Calculated properties

Compound  Space group  System  Method  Result
hexagonal BTe3O3F15  #176  -1.5% isotropic strain within the (0001) plane  PET-OMAD-S+D3(BJ) (machine-learned potential)  elastic strain energy 0.779 meV/atom; mean in-plane normal stress in the tension-positive convention -0.596 GPa
WMoS3Se  -  sheet, +1% uniaxial strain in its plane, at right angles to a shortest lattice vector  GFN1-xTB (tight binding)  elastic strain energy 0.870 meV/atom; in-plane uniaxial stress (+ tensile, − compressive) 0.897 N/m
In2Al4P3Sb3  P3m1  -3% biaxial strain in the (0001) plane  SG4  elastic strain energy 17.99 meV/atom; mean in-plane normal stress in the tension-positive convention -3.820 GPa
tetragonal HgAl2Po4  #82  +2% isotropic strain within the (001) plane  GAM  elastic strain energy 2.205 meV/atom; mean in-plane normal stress in the tension-positive convention 0.461 GPa
tetragonal MgScAl6  #123  +1% biaxial strain in (001), no Poisson relaxation  PET-OMAD-S (machine-learned potential)  elastic strain energy 1.651 meV/atom; mean in-plane normal stress in the tension-positive convention 1.525 GPa
TaMoNiAl  F-43m  -0.75% uniaxial strain along [001]  EAM (force field)  elastic strain energy 0.098 meV/atom; stress along the uniaxial loading direction (positive for tension) -0.267 GPa
monoclinic Sc3AlN4  #10  +1.5% isotropic strain within the (100) plane  DFT-PBEsol  elastic strain energy 6.544 meV/atom; mean in-plane normal stress in the tension-positive convention 6.647 GPa
tetragonal Hf5Cd4Al  #123  +1% isotropic strain within the (001) plane  PET-MAD-S 1.6 (machine-learned potential)  elastic strain energy 2.123 meV/atom; mean in-plane normal stress in the tension-positive convention 1.657 GPa
rhombohedral C4Si  #160  uniaxially strained by -1.2% along [0001]  MEAM (force field)  elastic strain energy 1.962 meV/atom; stress along the uniaxial loading direction (positive for tension) -7.676 GPa
triclinic C8H16N2O8S2  #2  -1.5% uniaxial deformation along [001], cell otherwise fixed  rVV10  elastic strain energy 0.187 meV/atom; stress along the uniaxial loading direction (positive for tension) -0.519 GPa
Nb4W5Mo  P4/mmm  -0.8% uniaxial strain along [100]  PET-OMat-S (machine-learned potential)  elastic strain energy 0.890 meV/atom; stress along the uniaxial loading direction (positive for tension) -2.139 GPa
La2Cu3ZnSn4  P-4m2  -0.75% biaxial strain in the (001) plane  PET-OMat-S (machine-learned potential)  elastic strain energy 0.586 meV/atom; mean in-plane normal stress in the tension-positive convention -0.571 GPa